PBE+D4 run on tetragonal ordered Cd0.2Zn0.8Te [#119] finished: atomic volume = 29.9 Å^3/atom
PET-OMAD-S (machine-learned potential) run on tetragonal zinc gallium sulfide [#121] finished: atomic volume = 20.3 Å^3/atom
PET-MAD-S 1.6 (machine-learned potential) run on tetragonal ordered HgSe0.8Te0.2 [#119] finished: atomic volume = 30.9 Å^3/atom
MACE-MPA-0 (machine-learned potential) run on AuAg2Bi [P-6m2] finished: atomic volume = 21.9 Å^3/atom